Computed values

We ran r²SCAN+rVV10 on a t-phase (P42/nmc) HfO2(100) capacitor with shorted top and bottom Ir(110) electrodes (8 cation planes thick, clamped to the polar phase's lattice, pseudocubic indices, fourfold axis in the plane along the polar phase's long axis, fcc Ir strained to fit the film, abrupt single-domain model, at the narrower of its two interfaces) (remark: not checked against measurements; the film reconstructed here) and found that its distance between the film's outermost cation plane and the first electrode plane is 2.71 Å, its buckling of the interfacial electrode plane is 0.31 Å, its Bader charge per unit area of the electrode half nearer the interface is -0.06 e/nm², its avg. Bader charge, outermost film O is -1.18 e and its max. height of film O above the film's terminating cation layer is 1.00 Å. We ran HISS on a vacancy–Sn defect pair (V_Ga–Sn_Ga) in zinc blende AsGa (space group F-43m) (net magnetization 2 μB (q = 0), 1 μB (q = -1)) (remark: this method missed its lab check) and found that its (0/−) acceptor level above the valence band is 0.47 eV and its (0/−) acceptor level below the conduction band is 1.25 eV. When O-site C near the a-Al2O3/a-InGa3Zn2O8 interface (a-InGa3Zn2O8 side of interface 1, d = 1.0 Å) is calculated with HISS (remark: one site in one model; one charge is only metastable; the glass itself may hold the carrier; includes a wider rearrangement of the stack; the same calculation in HSE06 missed its lab check), the thermodynamic charge-state transition energy (0/-1) measured from the valence band top of amorphous InGa3Zn2O8 is 4.16 eV and the thermodynamic charge-state transition energy (0/-2) measured from the valence band top of amorphous InGa3Zn2O8 is 3.94 eV. We ran PBEsol on lateral Th diffusion within the coincidence-lattice interface of Ir(111) on Ti-terminated TiN(111) (lattices matched 16:13 by surface cells, in-plane rotation 13.9°, TiN lattice strained to fit by 0.8% and 0.8%) (remark: the same calculation in r2SCAN missed its lab check; an idealized interface) and found that its segregation energy referenced to the solute's lowest-energy site in bulk Ir (negative values favor segregation) is -0.72 eV. We ran r²SCAN+rVV10 on the band of the Al-N stretch of NH2 bonded to Al (mixed with the rock of NH2 bonded to Al; motion of the slab's own bonds; 5 modes per cell) at the reacting site after the step N-H* + MoO2Cl2 → N-MoO2Cl* + HCl on AlN(10-10) surface with each top-layer Al capped by one NH2 and each top-layer N by one H (0.9 nm² supercell) (remark: not checked against measurements; the product may have lower forms) and found that its infrared band strength per cell for out-of-plane polarisation is 37 km/mol. We ran HSE06 on a F–Mn defect pair (F_i–Mn_Ga) in wurtzite GaN (space group P63mc) (charge -1, spin 2, about Cs symmetry, nucleus: Ga with 4 N at 1.94 to 1.95 Å, 3.19 Å from the atom with the most spin, mean of 2 alike) (remark: the isotropic part lacks core polarization) and found that its smallest-magnitude principal value of the ⁶⁹Ga hyperfine tensor is 15.2 MHz, its gallium-69 hyperfine parameter along the principal axis of second-strongest coupling is 15.5 MHz and its gallium-69 hyperfine parameter along the principal axis of strongest coupling is 18.5 MHz. We ran DD-PBE0 + transition-state theory with r²SCAN prefactors on V_O defect in amorphous In-Zn oxide, In/Zn = 1/3 (153-atom supercell, sample 1) (remark: a learned potential made the glass; not checked against measurements; corrected for the glass's own relaxation) and found that its lg(D / cm² s⁻¹) at 100 °C for q = +2 is -21.0, its lg(D / cm² s⁻¹) at 200 °C for q = +2 is -16.7, its lg(D / cm² s⁻¹) at 300 °C for q = +2 is -14.0 and its lg(D / cm² s⁻¹) at 400 °C for q = +2 is -12.2. We ran r²SCAN with HSE06 band edges on a substitutional Pd impurity at the Hf site in ordered Hf0.5Zr0.5O2 (space group P-1) (chemically ordered alloy) (remark: a further charge may be stable) and found that its highest stable charge q is 0.00 e and its lowest stable defect charge state is -4 e. We ran rev-vdW-DF2 on atomic N adsorbed on Mo(110) precovered with 4.5 N(CH3)2 per nm² (1.12 nm² cell) (remark: this method missed its lab check on clean surfaces) and found that its formation energy w.r.t. NH3(g) + H2(g) is -0.93 eV and its adsorption energy relative to that on the clean surface (positive = destabilized) is 0.01 eV. We ran optB88-vdW//rev-vdW-DF2 on N(ads) on CoAl(110) with Al/Co termination and 14.3 O(ads) per nm² already present (0.91 nm² surface supercell) (remark: the same calculation in rev-vdW-DF2 missed its lab check on clean surfaces; the surface itself rearranges; the layer rearranges into a lower form than its reference; an adsorbed state may be short-lived; may include a further rebuilding of the surface; the layer is metastable) and found that its formation energy w.r.t. NH3(g) + H2(g) is 0.21 eV and its adsorption energy relative to that on the clean surface (positive = destabilized) is 0.20 eV. We ran HSE06 on vanadium (V, which isn't a vacancy) on Si's site next to a vacancy of C in 4H-SiC (space group P63mc) (4H polytype, charge +2, spin 1/2, on the hexagonal site of C and the quasi-cubic site of Si, about Cs symmetry, nucleus: C with 4 Si at 1.86 to 1.97 Å, 2.85 Å from the atom with the most spin) and found that its smallest-magnitude principal value of the ¹³C hyperfine tensor is 5.92 MHz, its intermediate-magnitude principal value of the ¹³C hyperfine tensor is 7.11 MHz, its largest-magnitude principal value of the ¹³C hyperfine tensor is 14.3 MHz and its core-polarization contribution to the ¹³C isotropic hyperfine coupling constant is -1.77 MHz. When the gas-phase dissociative electron attachment e⁻ + NbF5(NMe3) → NbF4(NMe3) + F⁻ is calculated with PBE0-D3(BJ)//ωB97X-D3(BJ) (remark: not checked against measurements), the thermochemical threshold at 0 K is 1.99 eV.